Simulation summary

Q: What does r²SCAN give for an O atom (bonded to 4 In; 3.77 Å from the defect) (the higher in shift of 2 such) at an O vacancy with one H 3.3 Å away (charge -1; as H on metal; the missing O was bonded to 2 Ga and 1 Zn; the metals nearest to the vacant site are Ga at 1.6 Å, In at 2.0 Å, Ga at 2.2 Å, Zn at 3.3 Å and In at 3.7 Å) in a-In–Ga–Zn–O with cation ratio In:Ga:Zn = 10:1:1 (remark: not checked against measurements; a learned potential made the glass; it may ionize in a larger cell; metals trap two of the electrons, and in HSE06 such forms are almost never as stable as charge +1; includes a lasting rearrangement of the glass; without the cell's charged background, about 0.2 eV higher per unit of positive charge; with the core hole its sign may differ)?
A: The initial-state ΔBE(O 1s) vs. the O mean in the defect-free film is -0.08 eV and the O 1s binding energy shift without final-state effects, relative to the same atom in the absence of the defect is 0.12 eV.

Q: What does DD-r2SCAN give for a Re dopant on an In site in zinc blende indium phosphide (net spin 2 μB at charge +2 and 1 μB at charge +1) (remark: such values missed their lab check)?
A: The vertical emission energy for radiative capture of an electron by the defect in charge state +2 is 1.08 eV, the vertical absorption energy for exciting an electron from the defect at charge +1 to the conduction band is 1.30 eV, the photon energy of vertical emission on hole capture at charge +1, if radiative is 0.18 eV and the vertical photoionization energy for hole emission from charge state +2 is 0.39 eV.

Task: estimate the ωB97X-D3(BJ) result for the gas-phase reaction MoO2Br2 + Si(OSiH3)3 → MoOBr2 + Si(O)(OSiH3)3 (second reactant: a molecular model of an E′ centre, which is a threefold Si with an unpaired electron; surface modeled: silica) (remark: the pair has a much lower bound form, so the molecule may stay on the site instead).
Answer: ΔS_rxn at 298 K and 1 bar 29.9 J/(mol K)

Q: What does r2SCAN with a full core hole give for an O atom (neighbours In at 2.09 Å (which has 6 O), In at 2.10 Å (5 O), In at 2.30 Å (6 O)) in amorphous InGaZnO4 cooled from the melt at 270 K/ps (defect-free, quenched sample 8, rearranged to a lower form, 1 eV broadening, energy scale calibrated to ZnO's measured peak) (remark: not checked against measurements; a learned potential made the glass)?
A: The oxygen K-edge photoabsorption cross section at peak 1 of 3 is 0.98 Mb, the absolute height of the 2nd of 3 peaks in the oxygen K-edge absorption spectrum is 0.80 Mb and the O K-edge XANES intensity at the top of peak 3 of 3 (as a cross section) is 0.44 Mb.

Task: estimate the PBEsol ΔSCF on r2SCAN+rVV10 geometries result for a Ga atom (in C2H6Ga; bonded to 2 C, and to 2 O of the surface) of reacted GaMe3 (split into C2H6Ga (on O) and CH3 (on Ga)) on clean β-Ga2O3(010) surface (coverage 0.73 per nm²) (remark: its lab check passed, but had no case like this; the surface is metastable, as it has a lower form; other products may be lower).
Answer: Ga 2p3/2 binding energy shift relative to the substrate peak -0.13 eV

Task: estimate the PBEsol on HSE06 geometries result for a Mn–Zn defect pair (Mn_Ga–Zn_Ga) in wurtzite gallium nitride (charge 0, spin 3/2, about Cs symmetry, nucleus: Ga with 4 N at 1.93 to 1.97 Å, 3.17 Å from the atom with the most spin, mean of 2 alike) (remark: the isotropic part lacks core polarization).
Answer: gallium-69 contact hyperfine constant 36.6 MHz and ⁶⁹Ga anisotropic hyperfine parameter b (A∥ = a + 2b) 2.45 MHz

Task: estimate the transition-state theory on RPBE//r2SCAN+rVV10 result for the reaction H(g) + CH3* → CH2* + H2(g) (abstraction by a radical) at a surface Si atom on otherwise H-covered 4H-SiC(0001) (a neighbouring Si bears H, 0.98 nm² cell) (remark: r2SCAN+rVV10 missed its lab check on barriers).
Answer: log rate (base 10, s⁻¹ per free site) with the gas at 1 Torr as the initial state, at 1100 °C 4.0, log rate (base 10, s⁻¹ per free site) with the gas at 1 Torr as the initial state, at 1350 °C 4.2 and log rate (base 10, s⁻¹ per free site) with the gas at 1 Torr as the initial state, at 1600 °C 4.4

Q: What does LC-ωPBE-D3(BJ)/SMD//B3LYP-D4 with no outer waters give for the aqueous conversion of [Zr(C2H3O2)2(H2O)4]²⁺ (dodecahedral, singlet, ligand bound by 4 carboxyl O) to [Zr(C2H3O2)2(H2O)6]²⁺ (dodecahedral, singlet, ligand bound by 2 carboxyl O) (balanced by liquid water; ligand, in any protonation state: acetate) (remark: not checked against measurements)?
A: The standard Gibbs energy change (ΔG°, 25 °C) is 26.7 kJ/mol.

Task: estimate the r²SCAN result for a Sr–vacancy defect pair (Sr_La–v_O) in hexagonal lanthana (space group P-3m1, trigonal) (charge +1, on the O site with 4 La at 2.37 to 2.45 Å) (remark: such values missed their lab check).
Answer: initial-state chemical shift of the O 1s binding energy with respect to the defect-free host, averaged over 3 atoms located 2.2 Å from the center of the defect -0.05 eV, initial-state chemical shift of the O 1s binding energy with respect to the defect-free host, averaged over 3 atoms located 3.5 Å from the center of the defect -0.05 eV, initial-state chemical shift of the O 1s binding energy with respect to the defect-free host, averaged over 3 atoms located 3.9 Å from the center of the defect 0.21 eV, initial-state O 1s BE shift vs. pristine bulk (one atom, 4.8 Å from defect center) 0.08 eV and initial-state chemical shift of the O 1s binding energy with respect to the defect-free host, averaged over 3 atoms located 5.7 Å from the center of the defect 0.23 eV

Q: What does ωB97M-V//r2SCAN+rVV10 give for the reaction Y* + 3 F* + 2 SiI4(g) → Y vacancy + YFI2(g) + 2 SiFI3(g) at a top Y atom (originally bonded to 8 F) on YF3(010) (1.66 nm² cell) (remark: r2SCAN+rVV10 missed its lab check on which materials etch)?
A: The overall ΔE per removed atom is 5.63 eV.

Q: What does one-shot HSE06 on r2SCAN+rVV10 orbitals and geometries give for a free-standing (001) slab of antipolar orthorhombic (Pbca) HfO2 with 6 cation layers (indexed on a 10.0 × 5.2 × 5.0 Å cell, bare, doped with 2 Gd for Hf and 1 O vacancy per 52 Å² cell, dopants in the outermost cation layer) (remark: not checked against measurements)?
A: The ΔE_sol (host + bixbyite Gd2O3 → doped host + monoclinic HfO2) is -0.299 eV per Gd.

Task: estimate the ωB97X-D3(BJ) result for the gas-phase abstraction SiH(N(CH3)2)3 + F → Si(N(CH3)2)3 + HF.
Answer: length of the first reactant's silicon–hydrogen bond undergoing reaction 1.49 Å, Mayer bond order of the reacting Si-H bond in the first reactant 0.97 and Hirshfeld charge q_Si in reactant 1 0.41 e

Task: estimate the r2SCAN+rVV10 + transition-state theory with a kT/h prefactor result for near-interfacial oxygen vacancy in the GeO2/Ge(001) system (0.6 Å into the amorphous GeO2 from interface 1, total charge 0, reaction: among the atoms of Ge-Ge + HCl, a step that breaks Ge-Ge and O-H and forms Ge-Cl, Ge-O, Ge-H and Ge-O) (remark: one path at one site in one model; a more direct path may be much lower; may include a change elsewhere in the stack; not checked against measurements).
Answer: log10 kf (kf in s⁻¹, ZPE-corrected) at 125 °C 9.5, log10 kf (kf in s⁻¹, ZPE-corrected) at 400 °C 11.1, log10(k_reverse [s⁻¹]) at 125 °C, incl. ZPE -12.3 and log10(k_reverse [s⁻¹]) at 400 °C, incl. ZPE -1.8

Q: What does rev-vdW-DF2 with HSE06 band edges give for K on Y's site in YAG (Y3Al5O12) (space group Ia-3d) (with the pure elements as reservoirs) (remark: not checked against measurements)?
A: The defect formation energy with EF halfway between the VBM and CBM is 7.10 eV and the defect charge state q (EF at midgap) is -2 e.

Task: estimate the PBEsol on r2SCAN geometries result for vacancy-mediated migration of Au in cubic nickel disilicide (space group Fm-3m, cubic) (on Si's site, paired with a vacancy of Si) (remark: not checked against measurements; activation energies built on it missed their lab check).
Answer: barrier to long-range 3D migration 1.34 eV and highest transition-state energy among the impurity hops, referenced to the ground-state impurity–vacancy complex 1.34 eV

Q: What does DD-r2SCAN give for a Hg dopant on a Ti site in rutile (titanium dioxide) (net spin 0 μB at charge 0 and 1 μB at charge -1, in a metastable form at charge 0) (remark: one charge is never the lowest (negative U); depends on the cell's size; such values missed their lab check)?
A: The E_rel (q = 0, from the q = -1 geometry) is 0.86 eV, the electron–phonon coupling strength (Huang–Rhys factor) in charge state 0, from the geometry of charge state -1 is 14, the ħΩ (charge 0, 0/-1 configuration coordinate) is 51 meV, the E_rel (q = -1, from the q = 0 geometry) is 1.01 eV, the electron–phonon coupling strength (Huang–Rhys factor) in charge state -1, from the geometry of charge state 0 is 18 and the ħΩ (charge -1, 0/-1 configuration coordinate) is 51 meV.

Q: What does r²SCAN give for W_Zn with added H near the a-HfO2/a-InGaZn4O7 interface (0.3 Å into the amorphous HfO2 from interface 1) (remark: one site in one model; includes a wider rearrangement of the stack; not checked against measurements)?
A: The binding energy Eb referenced to an isolated H atom, positive for a bound state, with the defect charge unchanged at +3 is 2.08 eV and the binding energy Eb referenced to an isolated H atom, positive for a bound state, with the defect charge unchanged at +2 is 2.12 eV.

Q: What does r²SCAN give for an O atom (bonded to 2 Ga and 1 Zn; 3.34 Å from the defect) at interstitial H (charge -1; as a hydroxyl; nearest metals Ga at 2.4 Å, Ga at 2.6 Å, Zn at 2.6 Å, Ga at 2.7 Å and Zn at 2.9 Å) in amorphous oxide of Ga and Zn in the atomic ratio 5:1 (remark: such values missed their lab check; a learned potential made the glass; metals trap two of the electrons; includes a lasting rearrangement of the glass)?
A: The oxygen-17 quadrupolar coupling C_Q is 5.60 MHz and the quadrupolar asymmetry parameter ηQ is 0.44.

Task: estimate the PBEsol on HSE06 geometries result for a Ca–Ca defect pair (Ca_Y–Ca_Y) in bixbyite yttria (charge -1, spin 1/2, on the Y site with 6 O at a mean 2.28 Å and the Y site with 6 O at a mean 2.28 Å, about C1 symmetry, nucleus: Ca with 6 O at 2.30 to 2.49 Å, part of the defect, 2.49 Å from the atom with the most spin) (remark: this charge is never the stable one; the isotropic part lacks core polarization).
Answer: ⁴³Ca Fermi contact coupling 1.14 MHz and anisotropic ⁴³Ca hyperfine constant b (A∥ = a + 2b) -0.21 MHz

Task: estimate the LAK on r2SCAN geometries result for an O atom (bonded to 1 In and 2 Ga at 1.91 to 2.10 Å) in amorphous oxide of In and Ga in the atomic ratio 1:2 (defect-free, quenched sample 3) (remark: such values missed their lab check; a learned potential made the glass).
Answer: oxygen-17 quadrupolar coupling C_Q 3.14 MHz

Task: estimate the RPBE on rescaled r2SCAN geometries result for a freestanding 1.13-nm-thick (11-20)-oriented thin film of hexagonal molybdenum phosphide (space group P-6m2, hexagonal) (7 atomic layers, with 5.6 N atoms/nm² adsorbed in an ordered layer on the top face) (remark: functionals differ widely on its moments).
Answer: density of states at the Fermi energy per conductor atom 0.690 states/(eV atom)

Q: What does RPBE + defect scattering theory give for O at a vacancy of Ni near Ni on Al's site in orthorhombic Al3Ni5 (space group Cmmm, orthorhombic) (replacing one 4j Al atom, with the a axis shorter than b) (remark: not checked against measurements; probably only metastable against splitting into two defects)?
A: The isotropic average of the dilute-limit defect resistivity per at.% is 40.4 μΩ cm per at.%.

Q: What does RPBE on rescaled r2SCAN geometries give for a freestanding 0.82-nm-thick (11-20)-oriented thin film of trigonal Al3Cu2 (space group P-3m1, trigonal) (4 atomic layers, 300 K, current along [1-100]) (remark: not checked against measurements)?
A: The ballistic-limit G/W is 6.32 G₀/nm, the conductance per unit cross-section in the ballistic limit is 0.586 ×10¹⁵ S/m², the ballistic G/A as a fraction of the bulk value is 0.948 and the relative conductivity σ/σ_bulk (constant-τ approximation, same τ for both) is 0.764.

Task: estimate the CCSD(T)//ωB97X-D3(BJ) result for the insertion channel of the gas-phase SiHCl + Ta(CH3)3Cl2 reaction leading to Ta(SiHCl2)(CH3)3Cl (remark: the same calculation in ωB97M-V missed its lab check on transition metals' reaction enthalpies).
Answer: reaction enthalpy ΔHr (298 K) -118.2 kJ/mol